First-principles data

According to DFT-PBEsol, O-deficient, Ba-doped monoclinic ZrO2 (P21/c), 3.12% of cation sites holding Ba and 1.56% of O sites empty for charge neutrality (epitaxially strained to the (001) plane of the polar phase at -2% biaxial strain, in its own lowest-energy orientation, single Zr31BaO63 SQS) (remark: not checked against measurements) has a shortest pseudocubic lattice parameter of 4.951 Å, an intermediate edge length of the pseudocubic cell of 5.170 Å and a long-axis lattice parameter of the pseudocubic cell of 5.375 Å.
At the DFT (LDA) level, Hf0.5Zr0.5O2 in the monoclinic P21/c structure, Al content 6.25% of cation sites, oxygen-vacancy content 1.56% compensating and 1.56% uncompensated, per oxygen site (no applied stress, one SQS realization with cell contents Hf15Zr15Al2O62) (remark: not checked against measurements) shows a shortest pseudocubic lattice parameter of 5.049 Å, an intermediate edge length of the pseudocubic cell of 5.123 Å and a long-axis lattice parameter of the pseudocubic cell of 5.207 Å.